First-principles data

Compound, Space group, System, Method, Result
YFe2BSi, I4mm, -, r²SCAN, formation energy -0.41 eV per atom
paramontroseite VO2(100) surface, Pnma, 4.6 Å film, WC, density of states within about 0.2 eV of the Fermi level 0.389 states/eV per atom; spin polarisation near the Fermi level 99.94 %; largest spin moment on one atom 1.029 μB
YIr2P2(100) surface, P4/nmm, 4.1 Å film, PBEsol, surface energy 1.57 J/m²
IrPt3Ni3, R-3, -, PBEsol, volume 13.0 Å³ per atom